First-principles data

- Mo(NH)F2(ad) → Mo(NH)F(ad) + F(ad) on β-Mo2N(001) (Mo/N-terminated): rev-vdW-DF2 Mo-F bond length in the transition state (breaking bond) 3.38 Å, rigid-slab imaginary frequency at the first-order saddle point, given as a positive number 64 1/cm, net Bader charge of the adsorbate at the transition state -1.34 e, ZPE correction to E_a,fwd -0.04 eV
- the reaction MoF6* + Al* → MoF5* + AlF* on Mo(110): rev-vdW-DF2 (remark: the barrier may be too low, as DFT didn't follow the whole path) Mo-F bond length in the transition state (breaking bond) 2.11 Å, F–Al distance in the transition state, forming bond 2.42 Å, rigid-slab imaginary frequency at the first-order saddle point, given as a positive number 103 1/cm, net Bader charge of the adsorbate at the transition state -0.76 e, ZPE correction to E_a,fwd -0.02 eV